First-principles data

Within r²SCAN on HSE06 geometries, the Al_Ge defect in rutile GeO2 (charge 0, spin 1/2, about Cs symmetry, nucleus: O with 2 Ge at 1.85 to 1.87 Å and 1 Al at 1.91 Å, 2.66 Å from the atom with the most spin, mean of 2 alike) is found to have a quadrupole coupling eQVzz/h of ¹⁷O of 6.09 MHz and a net spin on the atom (in its Voronoi cell) of 0.048 electrons.

A surface O atom (bonded to Ru, and to Ti of the adsorbate; 0.9 Å above the adsorbate-free surface's top heavy atom) beside reacted TiI4 (split into ITi (on O and Ru) and 3 × I (on Ru)) on Ru(0001), with a quarter layer of O in hcp hollows (2×2) (coverage 0.99 per nm²) was studied in r²SCAN+rVV10 (remark: other products may be lower), where its bond length O-Ru equals 2.05 Å and its bond length O-Ti (to the adsorbate) equals 1.72 Å.

Within RPBE, a lone Mo adatom on the Sb-alloyed Cu(100) surface, with Sb in 25% of top-layer sites (remark: not checked against measurements; the adatom is metastable, as it's lower once it enters or rearranges the surface; the added element's arrangement is assumed) is found to have a barrier for exchange with a surface atom of 0.015 eV.

Within r²SCAN+rVV10, the reaction Hf(NMe2)4 → Hf(NMe2)3* + NMe2* (Hf(NMe2)4 = tetrakis(dimethylamido)hafnium) at a full inhibitor layer of pyrrole (bound by pyrrole → C4H4N* + ½ H2; 4.7 per nm²) on bare W(110) (1.48 nm² cell) (remark: not checked against measurements; from a constrained structure, not a true saddle) is found to have a transition-state energy (relative to the separated reactants) of 3.93 eV, an activation barrier (from the adsorbed state) of 5.05 eV and a shift of the transition-state energy by the inhibitor (inhibited less uninhibited surface, each at its best site) of 7.51 eV.

A vanadium atom occupying a Ga lattice site in beta-Ga2O3 in C2/m (4i lattice site, nearest-neighbour shell of 6 O atoms, mean separation 2.00 Å) was studied in DD-RSH-CAM (remark: this method missed its lab check on levels), where its emission width at 300 K (electron capture at charge +1) equals 0.78 eV.

an La_Hf + V_O complex at the (010)-plane 180° domain wall in Pca2₁ orthorhombic HfO2 (tetragonal order retained and polar layers in registry across the DW, defect charge +1, sites (0, 0, 0) and (-0.25, -0.25, -0.25) of the nonpolar reference cell, O site coordination 3, 1 pair/53 Å² of DW, DW propagation by intra-tetrahedral O displacement) was studied in r²SCAN+rVV10 (remark: not checked against measurements), where its barrier for the same area of wall without the defect equals 0.264 eV.

Within transition-state theory on optB88-vdW//r²SCAN+rVV10, bis(ethylcyclopentadienyl)ruthenium adsorbed on a full inhibitor layer of hexamethyldisilazane (bound by SiMe3(NHSiMe3) → Si2C6H18N* + ½ H2; 1.7 per nm²) on bare TiN(100) surface (1.78 nm² periodic slab, gas held at 10 Pa) (remark: not checked against measurements; its electronic state is in doubt; with estimated vibrations) is found to have a log10 of the equilibrium fractional coverage by the intact molecule, ignoring reactions (250 °C) of -3.2.

Within DD-PBE0, interstitial O in amorphous In-Ga-Zn-O with an In:Ga:Zn atomic ratio of 1:4:1 (at a site where it rests at charge 0 as a peroxide ion, with O bonded to Ga at 1.85 Å, and O bonded to Ga at 1.87 Å, Ga at 2.26 Å) (remark: a learned potential made the glass; not checked against measurements, and a related check on crystals missed; a single hole may be bound too weakly; one site in one model; includes a lasting rearrangement of the glass; a lower form of another sort isn't counted) is found to have a transition level below conduction band (0/-1) of 1.33 eV, a transition level below conduction band (-1/-2) of 2.49 eV, a transition level above valence band (0/-1) of 2.63 eV and a transition level above valence band (-1/-2) of 1.47 eV.

the vapor-phase conversion of RhCl(CO) into Rh(SiH2Cl)Cl2(CO) via SiH2Cl2 oxidative addition was studied in transition-state theory with Eckart tunneling on PW6B95-D3(BJ)//ωB97X-D3(BJ) (remark: the same calculation in ωB97M-V missed its lab check on rates; a lower saddle may exist; needs a change of spin, so may be far slower; overstated, as the saddle lies below the reactants; may be far slower at low pressure), where its log10 of the rate constant in cm³ molecule⁻¹ s⁻¹ (100 °C, singlet path, high-pressure limit) equals -10.6, its log10 of the rate constant in cm³ molecule⁻¹ s⁻¹ (200 °C, singlet path, high-pressure limit) equals -11.4, its log10 of the rate constant in cm³ molecule⁻¹ s⁻¹ (300 °C, singlet path, high-pressure limit) equals -11.9 and its log10 of the rate constant in cm³ molecule⁻¹ s⁻¹ (400 °C, singlet path, high-pressure limit) equals -12.3.

Interstitial Cl in diamond cubic Si in Fd-3m (charge +1) was studied in DFT-r2SCAN (remark: rough, as an atom is too loosely held to be harmonic), where its on-site force constant of Cl (softest direction) equals 0.9 eV/Å², its on-site force constant of Cl (intermediate direction) equals 7.0 eV/Å² and its on-site force constant of Cl (stiffest direction) equals 21.7 eV/Å².

the Ga(OH)2(H2O)-PH2 cluster model of GaP at the second transition state of gallium–phosphorus bond scission by OH⁻ in aqueous medium (4 further explicit waters, etchant at 1 mol/L, hydrolysis; at this point: H transfer) was studied in ωB97M-V/SMD//B3LYP-D4, where its intrinsic atomic orbital charge on the central Ga equals 1.36 e and its intrinsic atomic orbital charge on the leaving P equals -0.53 e.

Within r²SCAN-D4//ωB97X-D3(BJ), gaseous BMe2(NH2) (name: aminodimethylborane) (remark: not checked against measurements) is found to have an adiabatic ionization energy of 9.32 eV.